crystal	system	method	remark	result
clean Cu(111) surface	reaction Hf(OiPr)4 → C12H27HfO4* + H* (by C-H scission; Hf(OiPr)4 = tetraisopropoxohafnium) at a full inhibitor layer of butanethiol (bound by BuSH → C4H9S* + ½ H2; 6.1 per nm²), less one molecule per cell,, slab cell with a surface area of 1.48 nm²	r2SCAN+rVV10	an unconfirmed saddle	r‡(C–H) for the reacting atoms 1.75 Å; r‡(H–Cu) for the reacting atoms 1.81 Å; r‡(C–Cu) for the reacting atoms 2.08 Å
bare W(110)	reaction HfCp(NMe2)3 → C11H22HfN3* + H* (by C-H scission; HfCp(NMe2)3 = (cyclopentadienyl)tris(dimethylamido)hafnium) at a full inhibitor layer of N,N-dimethylaniline (bound by PhNMe2 → C8H10N* + ½ H2; 2.0 per nm²), less one molecule per cell,, 1.48 nm² cell	r2SCAN+rVV10	-	r‡(C–H) for the reacting atoms 1.51 Å; r‡(H–W) for the reacting atoms 1.83 Å; r‡(C–W) for the reacting atoms 2.20 Å
bare Ru(0001)	reaction Ti(NMe2)4 → C8H23N4Ti* + H* (by C-H scission; Ti(NMe2)4 = tetrakis(dimethylamido)titanium) at a full inhibitor layer of acetylacetone (enol) (bound by Hacac → C5H7O2* + ½ H2; 2.5 per nm²), 1.57 nm² cell	r2SCAN+rVV10	the inhibitors move aside, over an unknown barrier	r‡(C–H) for the reacting atoms 1.65 Å; r‡(H–Ru) for the reacting atoms 2.11 Å; r‡(C–Ru) for the reacting atoms 3.04 Å